DFT results

Task: estimate the r²SCAN result for the (11-20) VMo2C2 surface in No. 166 (5.9 Å thick film).
Answer: work function 4.1 eV

Task: estimate the AM05 result for a neutral Cs vacancy in CsMgInAs2 in C2/m (30-atom cell, from the pure elements) (remark: doubtful: it includes the strain energy of another functional's geometry).
Answer: formation energy 2.7 eV